Calculated properties

At the ωB97M-V/C-PCM//B3LYP-D4 with no outer waters and a literature proton hydration energy level, the acid dissociation [Sc(C2H7O7P2)(H2O)6]²⁺ ⇌ [Sc(C2H6O7P2)(H2O)5]⁺ + H2O + H⁺ in water (ligand, in any protonation state: 1-hydroxyethane-1,1-diphosphonate) (remark: the same calculation in ωB97M-V/SMD missed its lab check) shows a pKa value at 25 °C of -6.0.
According to r²SCAN+rVV10, ZrO2:Ti (Pca2₁, Ti on 12.5% of cation sites) (on a (111) polar-phase template at -2% epitaxial strain, in its own energetically favored orientation, one Zr28Ti4O64 quasirandom configuration) has a cell volume per cation of 32.50 Å³ and a half the trace of the in-plane stress tensor (tensile positive) of -7.5 GPa.
At the DD-r²SCAN level, substitutional Bi neighboring substitutional As (Bi_{Ge}–As_{Ge}) in Ge-I (spin-polarized, total moment 1 μB at charge state +1 and 0 μB at charge state 0) (remark: one charge is never the lowest (negative U); it has rearranged away from the named sites; from an extrapolated curve; such values missed their lab check) shows a relaxation energy in charge state +1, from the equilibrium geometry of charge state 0 of 0.59 eV and a relaxation energy in charge state 0, from the equilibrium geometry of charge state +1 of 0.56 eV.
At the B3LYP-D4/C-PCM with no outer waters level, aqueous-phase [Co(C3H4N2)(H2O)5]3+ (octahedral, singlet, ligand bound by 1 ring N, protonated at ring N; ligand, in any protonation state: imidazole) (remark: a species may have a lower form) shows a maximum harmonic frequency ω_max of 3769 cm⁻¹.